Simulation summary

Zn₄Be₁₂Se₁₅ in #217, (110) facet by r2SCAN+rVV10 => surface energy 0.64 J/m²
LaMo₆Se₆S₂ in #148 by DFT (PBEsol) => magnetic moment 0.00 μB per atom
Hf₂W₃Os in #166 by DFT (r2SCAN) => volume 17.8 Å³ per atom
CdZnGe₂As₄ in #82 by DFT (r2SCAN) => magnetic moment 0.00 μB per atom
Lu₃C₂ in #12 by DFT (r2SCAN) => formation energy -0.48 eV per atom
Sc₃CuZn₂N in #74 by DFT (r2SCAN) => bulk modulus 114 GPa
Hf2RuSb2 in P-4m2 by DFT (r2SCAN) => bulk modulus 114 GPa
PbMgV2O8 in C2/m, element: O by r2SCAN+U => energy of a vacancy of O in a face 0.03 eV
Cu₂CdGe₃S₈ in #1 by DFT (r2SCAN) => density 4.01 g/cm³, energy above competing phases 49 meV/atom, cohesive energy 3.56 eV/atom
CuO in #2, (001) facet by r2SCAN+U+rVV10 (remark: may be polar) => surface energy 0.88 J/m²
BaLaRhPd in Pmmn by r2SCAN+rVV10 => density 7.59 g/cm³, cohesive energy 4.80 eV/atom, states at Fermi level 0.235 per eV per atom
Ti15W17 in Fm-3m by DFT (r2SCAN) => largest atomic moment 1.14 μB, magnetisation 0.07 T, size of the spin polarisation at Fermi level 3 %, lead of parallel spins over the best other order 16 meV per magnetic atom